First-principles data

We ran hybrid DFT (HSE06) on a Zn_Ga center in GaBAs2 (P3m1, No. 156) (1 of 9 replaced) and found that its theoretical HOMO-LUMO energy gap ΔE_HL is 0.000 eV.

We ran DFT (r2SCAN) on MnFe5PtNi (Amm2, No. 38) and found that its net magnetization is 2.4 μB per atom.

We ran hybrid DFT (HSE06) on a neutral B_i center in Ga2Al2BAs5 (Cm, No. 8) (30-atom cell, chemical potentials of the pure elements) (remark: doubtful: it includes the strain energy of another functional's geometry) and found that its defect formation energy is 2.1 eV.

We ran DFT (PBEsol) on BaSr2TiAl2O9 (P-3m1) and found that its theoretical E_gap is 0.0 eV.

We ran r2SCAN+SOC on the (0001) surface of Y2Pt6Si (R-3m) (17.3 Å film) and found that its WF is 4.8 eV.

We ran r2SCAN+SOC on a neutral Ta_Ti center in Hf2TiTaN (P4/mmm, No. 123) (30-atom supercell) and found that its density of states within about 0.4 eV of the Fermi energy is 0.634 states/eV per atom.

When ZnCdS2 (Pm, No. 6) is calculated with hybrid DFT (HSE06), the average distance between Cd and its 4 nearest neighbours is 2.537 angstrom and the average distance between Zn and its 4 nearest neighbours is 2.365 angstrom.

We ran LDA+SOC on TaMo2ReSe8 (Pmm2, No. 25) and found that its density of states within about 0.4 eV of the Fermi energy is 0.440 states/eV per atom and its maximum site-projected spin moment is 0.008 Bohr magnetons.